Calculated properties

Q: What does PBEsol on rescaled r²SCAN geometries (VASP) give for interstitial He at the I3 (T2) stacking fault on (0001) in germanium (P6_3/mmc) (defect charge 0, most favorable bulk site taken as zero) (remark: not checked against measurements)?
A: The site energy (0.0 Å from the fault's middle, beside 6 Ge) is -0.006 eV.

Task: estimate the r²SCAN result for an O atom (bonded to 2 Ga and 2 Zn; 3.66 Å from the defect) at an O vacancy holding two H (charge +2; as one H on metal and a hydroxyl; the missing O was bonded to 2 In and 2 Zn; nearest metals In at 2.0 Å, In at 2.2 Å, Zn at 2.2 Å, Zn at 2.3 Å and Ga at 3.4 Å) in low-density a-InGaZnO4 (ρ = 5.24 g/cm³) (remark: not checked against measurements; a learned potential made the glass; without the cell's charged background, about 0.2 eV higher per unit of positive charge; with the core hole its sign may differ).
Answer: initial-state O 1s binding-energy shift (relative to its element's mean in the defect-free film) 0.90 eV and initial-state O 1s binding-energy shift (relative to the same atom without the defect) 0.20 eV

Q: What does optB88-vdW//rev-vdW-DF2 give for the O-transfer step from adsorbed CH2C(O)CHCCH to the Mo(110) surface, CH2C(O)CHCCH* → CH2CCHCCH* + O* (remark: the same calculation in rev-vdW-DF2 missed its lab check)?
A: The activation barrier from the adsorbed reactant is 0.82 eV.

Q: What does HSE06 + one-dimensional multiphonon theory give for Cl on C's site next to a vacancy of C in 4H-SiC (P63mc) (on the hexagonal site of C and the hexagonal site of C, net spin 1 μB at charge +2 and 0 μB at charge +1, in a metastable form at charge +2) (remark: from an extrapolated curve; other routes probably dominate; such values missed their lab check badly, and real capture can be far faster)?
A: The direct multiphonon capture cross-section at 300 K (electron capture at charge +2) is 3.2e-20 cm², the direct multiphonon capture cross-section at 150 K (electron capture at charge +2) is 2.1e-20 cm², the direct multiphonon capture cross-section at 450 K (electron capture at charge +2) is 8.2e-20 cm², the direct multiphonon capture coefficient at 300 K (electron capture at charge +2) is 6.3e-13 cm³/s and the activation energy of the capture cross-section near 300 K (electron capture at charge +2) is 0.04 eV.

Task: estimate the HSE06 result for nitrogen vacancy near the Si2N2O/Si(001) interface (layer: amorphous Si2N2O, distance from interface 2: 3.2 Å, bonded atoms: 3 Si) (remark: one site in one model).
Answer: net spin moment (charge state +1) 0.00 μB and shortest distance across the vacancy, Si-Si (charge state +1) 2.48 Å

Q: What does scalar-relativistic r²SCAN give for a single gas-phase pair of neutral Te and Xe atoms (different orbitals for different spins, lowest state found)?
A: The net number of unpaired spins (1.1 Å apart) is 0.00, the net number of unpaired spins (1.2 Å apart) is 0.00, the net number of unpaired spins (1.3 Å apart) is 0.00, the net number of unpaired spins (1.4 Å apart) is 0.00, the net number of unpaired spins (1.5 Å apart) is 0.00 and the net number of unpaired spins (1.6 Å apart) is 0.00.

Task: estimate the rev-vdW-DF2 result for the reaction WOI4* → WOI3* + I* on Si-terminated tetragonal WSi2(112) (remark: this method puts whole depositions too far uphill; the surface itself rearranges).
Answer: reaction energy (each species adsorbed separately) -1.03 eV

Task: estimate the r²SCAN result for an O atom (bonded to 1 In and 3 Zn at 1.92 to 2.09 Å) in amorphous In-Zn-O with In:Zn = 1:3 (defect-free, melt-quenched sample 3) (remark: such values missed their lab check; a learned potential made the glass; the sign means little, as η is near 1).
Answer: quadrupole coupling C_Q of ¹⁷O -2.19 MHz and field-gradient asymmetry η 0.92

Task: estimate the r²SCAN result for polar orthorhombic ZrO2 (S.G. 29, Pca21), 1.56% O site vacancies, uncompensated (Zr32O63 cell, film with (001) orientation at -2% equibiaxial strain) (remark: not checked against measurements).
Answer: lattice constant a 5.178 Å, lattice constant b 4.971 Å and lattice constant c 5.158 Å

Task: estimate the RPBE ΔSCF on r²SCAN+rVV10 geometries result for a C atom (bonded to 3 H and N; one of 6 alike) of intact adsorbed SiH(NMe2)3 on Ir(111)-(2×2) with 0.25 ML of O in fcc sites (coverage 0.98 × 10¹⁴ cm⁻²) (remark: its lab check passed, but had no case like this; at best metastable, as a reacted form is lower).
Answer: core-level C 1s binding energy (from the Fermi level, calibrated to one measured line) 285.23 eV

Q: What does B2GP-PLYP-D3(BJ)//ωB97X-D3(BJ) give for the gas-phase ion-pair formation e⁻ + Ta(NEt)F3 → Ta(NEt)F2⁺ + F⁻ + e⁻ (remark: not checked against measurements)?
A: The thermochemical threshold energy at 0 K is 11.00 eV.

Task: estimate the r²SCAN result for oxygen vacancy in amorphous In–Ga–Zn–O (In:Ga:Zn = 3:1:2) (O-In2Zn2 sites, averaged) (remark: a learned potential made the glass; not checked against measurements).
Answer: energy relative to the average O site (charge +2) 0.01 eV

Q: What does ωB97M-V//ωB97X-D3(BJ) give for gaseous Co(OAc)2 (name: bis(acetato)cobalt) (remark: an electronic state is unsure)?
A: The Co 3d share of the orbital emptied by vertical ionization is 90 %, the Co 4s share of the orbital emptied by vertical ionization is 5 % and the root-mean-square radius of the orbital emptied by vertical ionization is 0.9 Å.

Task: estimate the r²SCAN+rVV10 result for 6-atom Al cluster on the TiN(111) surface terminated with a monolayer of O substituting for the next N layer (lowest-energy structure lying parallel to the surface) (remark: an idealized termination; the flat form isn't level).
Answer: shortest Al-Al distance within the cluster 2.46 Å, shortest distance to a surface O atom 1.82 Å, net Hirshfeld spin moment on the cluster 0.0 μB and adhesion energy against the free cluster frozen in this shape (positive if bound) 12.05 eV

Q: What does PBEsol give for wurtzite Al0.67Sc0.33N with Y on 4.17% of the cation sites (stress-free, one quasi-random Al30Sc16Y2N48 cell, uniform polarization reversal through the layered hexagonal structure) (remark: not checked against measurements)?
A: The switching barrier is 57.7 meV per formula unit and the energy of the reversed state relative to the start, with the dopants left in place is 1.6 meV per formula unit.

Task: estimate the HSE06 on r²SCAN geometries result for a Ga atom (bonded to 4 O; to 5 O without the defect; 2.36 Å from the defect) at an O vacancy holding one H (charge +1; as H on metal; the missing O was bonded to 2 Ga and 1 Zn; nearest metals Ga at 1.9 Å, Zn at 1.9 Å, Ga at 2.4 Å, Ga at 2.4 Å and Ga at 3.4 Å) in amorphous multicomponent oxide with In, Ga and Zn cations in a mole ratio of 2:1:1 (remark: such values missed their lab check; a learned potential made the glass).
Answer: quadrupole coupling C_Q of ⁷¹Ga 24.4 MHz

Q: What does RPBE//rev-vdW-DF2 give for Rh(hfac) adsorbed on Rh(211) (hfac: hexafluoroacetylacetonate) (remark: the same calculation in rev-vdW-DF2 missed its lab check)?
A: The formation energy (against Rh(s), H2O(g), CH4(g), HF(g) and H2(g)) is 11.47 eV.

Q: What does PBEsol with a finer k-mesh on r²SCAN+rVV10 geometries give for a shorted capacitor of wurtzite Al0.67Sc0.33N (0001) between Ti(0001) electrodes (8 cation planes thick, ordered alloy with zigzag chains of the rarer cation, hcp Ti strained to fit the film, single domain) (remark: the same calculation in r2SCAN+rVV10 missed its lab check; an electrode reconstructed; an interface reacted; includes any change in the interface's bonding)?
A: The change in the electron barrier on polarization switching (pointing away from the electrode minus toward it) is -0.23 eV.

Task: estimate the LAK result for C on the O site of o-Hf0.5Zr0.5O2 sandwiched between TiN(111) electrodes having 5.6 more O per nm² (1.4 Å from the outermost atomic plane of the electrode at interface 1, coordinated by 2 Hf and 3 Ti, 6.3×10¹³ cm⁻²) (remark: one site in one model; not checked against measurements).
Answer: formation energy at the electrode's Fermi level (against graphite and O2 molecules) 3.52 eV

Task: estimate the r²SCAN+rVV10 result for a vacancy on the O sublattice at the 180° ferroelectric domain wall on (100) in polar orthorhombic (Pca2₁) Hf0.5Zr0.5O2 (with the tetragonal pattern reversed and the polar layers in register, cations ordered in planes that alternate along c, charge +2, defect at (0.25, 0.25, 0.25) of the non-polar parent's cell, 4-fold O site, one defect per 51 Å² of wall) (remark: not checked against measurements; the wall slides freely from some places; uncorrected for its images' field, which can attract the wall).
Answer: binding energy to the wall (positive if they attract) 0.310 eV

Q: What does PBE0-D3(BJ) give for gaseous cyclo[CH(SiCl3)CHCHCHCH]?
A: The longest C-C distance is 1.49 Å.

Q: What does rev-vdW-DF2 give for the Si-terminated CoSi2(111) slab with Ni substituted at one Si site 6.1 Å below the surface?
A: The height of Ni above the clean surface's top atoms is -6.11 Å, the displacement of Ni from the lattice site is 0.02 Å, the distance from Ni to the nearest Co is 2.32 Å, the distance from Ni to the nearest Si is 2.66 Å, the Bader charge of Ni is -0.02 e and the largest displacement of a host atom is 0.05 Å.

Task: estimate the PBE0-D3(BJ)//ωB97X-D3(BJ) result for dissociative electron capture by Mn(O2CH)2 in the gas phase giving Mn(O2CH) + O2CH⁻ (remark: not checked against measurements).
Answer: thermochemical threshold energy at 0 K 1.36 eV

Q: What does transition-state theory on rev-vdW-DF2//r²SCAN+rVV10 give for the reaction O-H* + HfCp(OMe)3 → O-Hf(C5H5)(OMe)2* + MeOH (HfCp(OMe)3 = (cyclopentadienyl)trimethoxohafnium) on a-Ta2O5 with an OH site density of 4.7 sites/nm² (1.27 nm² surface unit cell, gas-phase pressure of 10 Pa) (remark: not checked against measurements; one patch of a glass that a learned potential made; the slab has a lower form; with estimated vibrations)?
A: The Arrhenius activation energy of desorption of the gaseous product (250 °C) is 0.83 eV and the log10 of the rate constant of desorption of the gaseous product in s⁻¹ (250 °C) is 11.7.

Q: What does r²SCAN+rVV10//rev-vdW-DF2 give for the decomposition AlH3Br* → AlH2Br* + H* over Al-terminated γ-TiAl(110) (remark: the same calculation in rev-vdW-DF2 missed its lab check; a bond is so stretched that an adsorbate may be little more than its pieces; the slab's lower magnetic state isn't used)?
A: The activation barrier from the adsorbed reactant is 0.13 eV.

Task: estimate the r²SCAN result for the Li(Al) defect in aluminium nitride (remark: the spin is unsure; this charge state isn't settled).
Answer: local moment on the Li atom (charge 0, in its PAW sphere) 0.03 μB

Task: estimate the HSE06-D3(BJ)//r²SCAN+rVV10 result for the etch step (*N)2SiF2 + MeOH(g) → (*N)SiF2(OCH3) + *NH (MeOH breaking the Si-N back bond; once the site has reacted with 1 HF; the site also has a dative bond to *NH2) on β-Si3N4(0001) with 6.0 NH2 and 6.0 NH per nm² (1.50 nm² cell) (remark: not checked against measurements).
Answer: adsorption energy before reaction (negative if bound) -0.55 eV

Q: What does transition-state theory on optB88-vdW//r²SCAN+rVV10 give for HfCl4 adsorbed on a full inhibitor layer of dichlorodimethylsilane (bound by SiMe2Cl2 + H* → SiC2H6Cl* + HCl; 2.8 per nm²), less one molecule per cell, on amorphous SiO2 with 4.1 OH per nm² (1.45 nm² cell) (remark: not checked against measurements; one patch of a glass that a learned potential made; the slab has a lower form; with estimated vibrations)?
A: The Arrhenius activation energy of molecular desorption (250 °C) is 0.96 eV, the log10 of the rate constant of molecular desorption in s⁻¹ (150 °C) is 6.2, the log10 of the rate constant of molecular desorption in s⁻¹ (250 °C) is 8.4 and the log10 of the rate constant of molecular desorption in s⁻¹ (350 °C) is 9.9.

Q: What does detailed balance with unit sticking on optB88-vdW//rev-vdW-DF2 give for HCN/ScSi(010) (Sc/Si-terminated, axis convention c < a < b) (remark: the same calculation in rev-vdW-DF2 missed its lab check on binding energies)?
A: The log10 of the desorption rate constant in s⁻¹ (200 °C) is -3.0, the log10 of the desorption rate constant in s⁻¹ (300 °C) is 0.3 and the log10 of the desorption rate constant in s⁻¹ (400 °C) is 2.7.

Task: estimate the PBE0-D3(BJ)//ωB97X-D3(BJ) result for the gas-phase reaction e + PCl2 → PCl + Cl⁺ + 2e (remark: not checked against measurements).
Answer: thermochemical threshold energy at 0 K 16.34 eV

Task: estimate the LDA result for wurtzite Al0.75Sc0.25N with Ca on 6.25% of the cation sites and compensating vacancies on 2.08% of the N sites (stress-free, one quasi-random Al33Sc12Ca3N47 cell).
Answer: longitudinal sound speed along c at open circuit 8.69 km/s

Task: estimate the DD-r²SCAN result for V(Ga)–H(i) in gallium mononitride (total spin moment of 2 μB in the 0 charge state and 1 μB in the -1 charge state) (remark: the spin is unsure; such values missed their lab check).
Answer: vertical emission energy if radiative (electron capture at charge 0) 1.44 eV, vertical photoionization energy (electron release from charge -1) 2.66 eV, vertical emission energy if radiative (hole capture at charge -1) 1.03 eV and vertical photoionization energy (hole release from charge 0) 2.25 eV